LDA on r2SCAN geometries run on GaN (P63mc), slip by 1/3[-12-10] on (10-10), between atomic planes 1.79 Å apart, under 3% compressive strain along the plane's normal, counting the work against that constant stress (remark: not checked against measurements) finished: unstable stacking energy, atoms relaxed only perpendicular to the fault plane = 2681 mJ/m²
RPBE on r2SCAN geometries run on cubic Ru (ruthenium) (Fm-3m), 1/2[1-10](110) slip (remark: not checked against measurements) finished: unstable stacking energy, atoms relaxed only perpendicular to the fault plane = 1325 mJ/m²
PBEsol on r2SCAN geometries run on cubic C (carbon) (Fd-3m), 1/2[1-10](111) slip, on the shuffle plane, electron density ne = 10×10²⁰ /cm³ (free carriers) (remark: not checked against measurements) finished: unstable stacking-fault energy, also relaxed sideways = 7492 mJ/m²
r²SCAN run on Si (Fd-3m), slip by 1/2[1-10] on (111), in the shuffle set, under 2% compressive biaxial strain in the plane (remark: not checked against measurements) finished: unstable stacking energy, atoms relaxed only perpendicular to the fault plane = 1754 mJ/m², normalized displacement at the GSFE curve maximum, with atoms relaxed only normal to the fault plane = 0.5, ideal shear strength (atoms relaxed only normal to the slip plane) = 15.52 GPa
PBEsol on r2SCAN geometries run on hexagonal Os (osmium) (P6_3/mmc), 1/3[-12-10](10-10) slip, ε⊥ = +3% (tension positive), energies as enthalpies at the resulting constant normal stress (remark: not checked against measurements; the true top may lie between two points) finished: unstable stacking-fault energy, also relaxed sideways = 1111 mJ/m²
PBEsol on r2SCAN geometries run on ZnS (P63mc), slip by 1/3[2-1-10] on (0001), in the shuffle set (remark: not checked against measurements) finished: unstable stacking energy, atoms relaxed only perpendicular to the fault plane = 931 mJ/m²
RPBE on r2SCAN geometries run on cubic Ni-Ga compound Ni3Ga (Pm-3m), 1/2[1-10](111) slip, cut between adjacent atomic planes with a spacing of 2.04 Å (remark: not checked against measurements) finished: unstable stacking-fault energy, also relaxed sideways = 380 mJ/m²
RPBE on r2SCAN geometries run on cubic V (vanadium) (Im-3m), 1/2[11-1](112) slip (remark: not checked against measurements) finished: unstable stacking energy, atoms relaxed only perpendicular to the fault plane = 770 mJ/m²
HSE06 on r2SCAN geometries run on BeTe (F-43m), slip by 1/6[11-2] on (111), in the glide set (remark: not checked against measurements) finished: unstable stacking energy, atoms relaxed only perpendicular to the fault plane = 873 mJ/m², GSFE at full slip (normal relaxation only) = 27.2 mJ/m²
r²SCAN run on AlSb (F-43m), slip by 1/2[1-10] on (111), in the shuffle set, with 2×10²⁰ free holes per cm³ (remark: not checked against measurements) finished: unstable stacking energy, atoms relaxed only perpendicular to the fault plane = 1001 mJ/m², normalized displacement at the GSFE curve maximum, with atoms relaxed only normal to the fault plane = 0.5, ideal shear strength (atoms relaxed only normal to the slip plane) = 7.88 GPa
LDA on r2SCAN geometries run on cubic CoSi (cobalt monosilicide) (P2_13), slip along [100] on the (001) plane, cut between adjacent atomic planes with a spacing of 1.28 Å (remark: not checked against measurements) finished: unstable stacking-fault energy, also relaxed sideways = 2026 mJ/m²
r²SCAN run on cubic Cu-Pt compound Cu3Pt (Pm-3m), 1/2[1-10](111) slip, cut between adjacent atomic planes with a spacing of 2.13 Å (remark: not checked against measurements) finished: unstable stacking-fault energy, also relaxed sideways = 312 mJ/m², normalised shear displacement at the peak of the γ-line, relaxed laterally and along the normal = 0.72
LDA on r2SCAN geometries run on cubic ZnSe (zinc selenide) (F-43m), 1/2[1-10](110) slip (remark: not checked against measurements; the true top may lie between two points) finished: unstable stacking-fault energy, also relaxed sideways = 910 mJ/m²
LDA on r2SCAN geometries run on NiSi2 (Fm-3m), slip by 1/2[1-10] on (111), between atomic planes 1.56 Å apart, under 3% tensile strain along the plane's normal, counting the work against that constant stress (remark: not checked against measurements) finished: unstable stacking energy, atoms relaxed only perpendicular to the fault plane = 680 mJ/m²
HSE06 on r2SCAN geometries run on cubic BAs (boron arsenide) (F-43m), 1/2[1-10](111) slip, shuffle set (remark: not checked against measurements) finished: unstable stacking-fault energy, also relaxed sideways = 3174 mJ/m²
HSE06 on r2SCAN geometries run on GaP (F-43m), slip by 1/2[1-10] on (111), in the shuffle set (remark: not checked against measurements) finished: unstable stacking energy, atoms relaxed only perpendicular to the fault plane = 1580 mJ/m²
PBEsol on r2SCAN geometries run on IrAl (Pm-3m), slip by 1/2[1-11] on (110), under 2% tensile biaxial strain in the plane (remark: not checked against measurements; the energy rises all the way to the end) finished: unstable stacking energy, atoms relaxed only perpendicular to the fault plane = 1540 mJ/m²
RPBE on r2SCAN geometries run on hexagonal Hf (hafnium) (P6_3/mmc), 1/3[2-1-10](0001) slip (remark: not checked against measurements) finished: unstable stacking energy, atoms relaxed only perpendicular to the fault plane = 572 mJ/m²
r²SCAN run on hexagonal SiC (silicon carbide) (P6_3mc), 1/3[2-1-10](0001) slip, 4H stacking, shuffle-type plane, 10×10²⁰ conduction electrons per cubic centimetre (remark: not checked against measurements) finished: unstable stacking-fault energy, also relaxed sideways = 3607 mJ/m², normalised shear displacement at the peak of the γ-line, relaxed laterally and along the normal = 0.5
RPBE on r2SCAN geometries run on cubic TiN (titanium nitride) (Fm-3m), 1/2[1-10](110) slip, in-plane biaxial strain of +2% (positive = tensile) (remark: not checked against measurements) finished: unstable stacking energy, atoms relaxed only perpendicular to the fault plane = 1066 mJ/m²
HSE06 on r2SCAN geometries run on cubic AlAs (aluminum arsenide) (F-43m), 1/2[1-10](111) slip, glide-set slip (remark: not checked against measurements) finished: unstable stacking-fault energy, also relaxed sideways = 1357 mJ/m²
LDA on r2SCAN geometries run on cubic BN (boron nitride) (F-43m), 1/6[11-2](111) slip, glide set, on the plane adjacent to a pre-existing intrinsic stacking fault, as in twinning (remark: not checked against measurements) finished: γus (normal relaxation only, referenced to perfect crystal) = 3857 mJ/m², generalized stacking fault energy (GSFE) at the end of the slip path, referenced to the perfect crystal, relaxed only normal to the fault plane = 169 mJ/m²
r²SCAN run on cubic ZrN (zirconium nitride) (Fm-3m), 1/2[1-10](111) slip (remark: not checked against measurements) finished: unstable stacking-fault energy, also relaxed sideways = 1498 mJ/m², normalised shear displacement at the peak of the γ-line, relaxed laterally and along the normal = 0.29
HSE06 on r2SCAN geometries run on hexagonal ZnO (zinc oxide) (P6_3mc), 1/3[1-100](0001) slip, glide set, 2% biaxial compressive strain in the slip plane (remark: not checked against measurements) finished: unstable stacking energy, atoms relaxed only perpendicular to the fault plane = 1092 mJ/m², GSFE at full slip (normal relaxation only) = 57.8 mJ/m²